r²SCAN predicts that Y7InN7 (space group P4/mmm) has a density of 5.98 g/cm³, a decomposition energy ΔE_d (compound minus competing phases) of 67 meV/atom, a cohesion energy of 6.08 eV per atom and a density of states at the Fermi level of 0.06 per eV per atom.
r2SCAN+rVV10 predicts that diplatinum silicide (Pt2Si) (space group I4/mmm) has a density of 15.13 g/cm³, a decomposition energy ΔE_d (compound minus competing phases) of -74 meV/atom, a cohesion energy of 6.44 eV per atom and a density of states at the Fermi level of 0.23 per eV per atom. In experiments on it, the density is 15.196 g/cm³ (α, ZrH2 type, at 34 at.% Si, X-ray density).
r²SCAN gives CdBON (space group R-3c) a density of 5.91 g/cm³, a decomposition energy ΔE_d (compound minus competing phases) of 182 meV/atom and a cohesion energy of 4.88 eV per atom.
r²SCAN gives orthorhombic iridium monosilicide a density of 12.95 g/cm³, a decomposition energy ΔE_d (compound minus competing phases) of -28 meV/atom, a cohesion energy of 6.61 eV per atom and a density of states at the Fermi level of 0.35 per eV per atom. As measured, it has a density of 13.1 g/cm³.
r²SCAN predicts that Y24UMo3O48 (space group R-3) has a density of 5.50 g/cm³, a decomposition energy ΔE_d (compound minus competing phases) of 1 meV/atom and a cohesion energy of 7.02 eV per atom.
r²SCAN predicts that Pt15TcS16 (space group I-4) has a density of 10.59 g/cm³ and a cohesion energy of 4.80 eV per atom.
GGA-PBEsol predicts that Zr3Pt10Au2 (space group P3m1) has a density of 18.06 g/cm³ and a density of states at the Fermi level of 0.25 per eV per atom.
r2SCAN+rVV10 gives barium monoxide (BaO) (space group P-6m2) a density of 6.30 g/cm³, a decomposition energy ΔE_d (compound minus competing phases) of 108 meV/atom and a cohesion energy of 5.26 eV per atom. Experimentally, BaO (Fm-3m) has a cohesive energy of 5.09 eV per atom. Experimentally, BaO (rock salt, Fm-3m) has a density of 5.992 g/cm³ (298 K, X-ray density).
r²SCAN predicts that LiMoO3 (space group R3c) has a density of 4.90 g/cm³, a decomposition energy ΔE_d (compound minus competing phases) of 68 meV/atom, a cohesion energy of 5.34 eV per atom and a density of states at the Fermi level of 0.29 per eV per atom.
r²SCAN predicts that Rb8Mo3O12(AsO4) (space group P-1) has a density of 3.84 g/cm³, a decomposition energy ΔE_d (compound minus competing phases) of 37 meV/atom and a cohesion energy of 4.63 eV per atom.
r2SCAN+rVV10 gives AgHfF7 (space group P2_1) a density of 5.97 g/cm³, a decomposition energy ΔE_d (compound minus competing phases) of 104 meV/atom and a cohesion energy of 4.49 eV per atom.
r²SCAN predicts that Re2N (space group P6_3/mmc) (NM calculation) has a density of 18.74 g/cm³, a cohesion energy of 6.68 eV per atom and a density of states at the Fermi level of 0.333 per eV per atom.
r²SCAN gives Zr3As3Te (space group I-43m) a density of 6.37 g/cm³, a decomposition energy ΔE_d (compound minus competing phases) of 40 meV/atom, a cohesion energy of 5.15 eV per atom and a density of states at the Fermi level of 0.38 per eV per atom.
r²SCAN predicts that Tl2Cd3ZnO4(BO3)2 (space group Pbam) has a density of 7.42 g/cm³, a decomposition energy ΔE_d (compound minus competing phases) of 37 meV/atom and a cohesion energy of 4.30 eV per atom.
r²SCAN gives Pb2Pa2O7 (space group Fd-3m) a density of 8.79 g/cm³, a decomposition energy ΔE_d (compound minus competing phases) of 79 meV/atom and a cohesion energy of 6.34 eV per atom.
r²SCAN predicts that Hf4O7(CO3) (space group P-1) has a density of 8.55 g/cm³ and a cohesion energy of 7.35 eV per atom.